| compound | case | method | remark | result |
|---|---|---|---|---|
| amorphous Si<sub>2</sub>N<sub>2</sub>O with 1.7 × 10¹⁴ NH<sub>2</sub>/cm², 3.4 × 10¹⁴ OH/cm² and 3.4 × 10¹⁴ NH/cm² | etch step (*N)(*O)2SiF + HF(g) + NH3(g) → (*N)(*O)SiF2 + *OH + NH3(g) (HF breaking the Si-O back bond, with NH3 as the proton's relay), initial Si coordination: F 1.59, O 1.62, O 1.62, N 1.70 Å, 1.62 Å bond broken, cell area 1.18 nm² | RPBE//r²SCAN+rVV10 | not checked against measurements; a proton is already shared or passed in the adsorbed state; one patch of a glass that a learned potential made; one site of one small amorphous model; the surface is metastable, as it has a lower form | E(slab with both reactants co-adsorbed) − E(slab) − ΣE(isolated molecules) -0.89 eV |
| a-SiO<sub>2</sub> with 4.1 surface OH sites per nm² | etch step (*O)3SiF + HF(g) + MeOH(g) → (*O)2SiF2 + *OH + CH3OH(g) (HF breaking the Si-O back bond, with MeOH as the proton's relay), reacting Si: initial d(Si-F) = 1.58 Å, d(Si-O) = 1.60, 1.61, 1.63 Å, 1.63 Å bond broken, 1.45 nm² supercell | HSE06-D3(BJ)//r²SCAN+rVV10 with a ωB97M-V cluster correction | not checked against measurements; one patch of a glass that a learned potential made; one site of one small amorphous model; the reference surface relaxed to a lower form; the surface is metastable, as it has a lower form | E(slab with both reactants co-adsorbed) − E(slab) − ΣE(isolated molecules) -1.22 eV; ΔE<sub>rxn</sub> with reactants and products at infinite separation -1.29 eV; E(adsorbed products) − E(separated reactants) -2.00 eV; E<sub>des</sub> of the gaseous product 0.71 eV |